With DFT-HSE06, we obtain for Cd$_{11}$Zn$_4$AlPTe$_{15}$ in #8 an energy of formation of -0.56 eV/atom.
With DFT-r2SCAN, we obtain for MnRhZnSn in #119 an energy of formation of -0.21 eV/atom.
Calculations on Ti$_3$SeS in #129 with r²SCAN+D4 yield an energy of formation of -1.18 eV/atom.
Calculations on Ca$_6$NiGe$_5$ in #11 with DFT-PBEsol yield an energy of formation of -0.62 eV/atom.
Calculations on Mo$_7$Tc$_2$Sn in #63 (no spin) with r²SCAN+rVV10 yield an energy of formation of 0.02 eV/atom.
Calculations on Ba$_2$AgSi$_3$ in #70 with DFT-r2SCAN yield an energy of formation of -0.52 eV/atom.
Calculations on Ti$_2$TaO$_3$ in #123 with DFT-r2SCAN yield an energy of formation of -2.52 eV/atom.
Calculations on CsIr$_3$O$_6$ in #63 with DFT-r2SCAN yield an energy of formation of -0.96 eV/atom.
Calculations on Gd$_3$LuTi$_4$O$_{14}$ in #5 with DFT-r2SCAN yield an energy of formation of -3.59 eV/atom.
Calculations on Pb4ZrTi3O12 in I4mm with r²SCANh yield an energy of formation of -2.59 eV/atom.
Calculations on NiPt$_2$P$_6$ in #61 with DFT-r2SCAN yield an energy of formation of -0.66 eV/atom.
With r²SCAN+rVV10, we obtain for AgGaTeSe in #24 an energy of formation of -0.39 eV/atom.
Calculations on Zr8Ge8Sb3AsTe4 in Pm with DFT-r2SCAN yield an energy of formation of -0.78 eV/atom.
Calculations on TiNb(PO4)3 in R3c with DFT-HSE06 yield an energy of formation of -2.63 eV/atom.
With r²SCAN+rVV10, we obtain for Ba2Ge5N8 in Pmn21 an energy of formation of -0.57 eV/atom.
Calculations on Ba$_3$O$_2$(O$_2$) in #186 with DFT-r2SCAN yield an energy of formation of -2.40 eV/atom.
With DFT-r2SCAN, we obtain for Sr$_{12}$GeAs$_3$N$_4$ in #6 an energy of formation of -0.98 eV/atom.
Calculations on Ni$_2$PtGa in #123 with DFT-PBEsol yield an energy of formation of -0.40 eV/atom.
With HSE06+D3, we obtain for Mg₃OsI₈ in #186 an energy of formation of -0.83 eV/atom.
With DFT-r2SCAN, we obtain for Hf$_3$Se$_2$S$_4$ in #12 an energy of formation of -1.73 eV/atom.
With r²SCAN+U, we obtain for Li$_2$NiHfO$_4$ in #91 an energy of formation of -2.60 eV/atom.
Calculations on Sr$_3$Zr$_2$O$_5$S$_2$ in #36 with DFT-r2SCAN yield an energy of formation of -3.20 eV/atom.
With r²SCAN+D4, we obtain for TiO(SeO3) in Pnma an energy of formation of -2.08 eV/atom.
Calculations on NaSr$_2$SbTe in #129 with r²SCAN+rVV10 yield an energy of formation of -1.40 eV/atom.
Calculations on Cu$_4$Si$_5$O$_{12}$ in #114 (no spin) with DFT-HSE06 yield an energy of formation of -2.19 eV/atom.
With r²SCAN+rVV10, we obtain for Na$_2$CdGeS$_4$ in #82 an energy of formation of -0.93 eV/atom.
Calculations on HgSi2O4 in Imma with DFT-HSE06 yield an energy of formation of -2.46 eV/atom.
With DFT-r2SCAN, we obtain for Ti$_2$Nb$_2$SiB$_6$ in #187 an energy of formation of -0.90 eV/atom.
With r²SCAN+U+rVV10, we obtain for BC$_{19}$N$_4$ in #8 an energy of formation of -0.05 eV/atom.
With r²SCAN+rVV10, we obtain for Rb$_8$H$_3$S in #166 an energy of formation of -0.38 eV/atom.
Calculations on Zr$_6$CO$_2$ in #162 with DFT-r2SCAN yield an energy of formation of -1.52 eV/atom.
Calculations on AgZn$_2$GaSe$_4$ in #121 with DFT-r2SCAN yield an energy of formation of -0.69 eV/atom.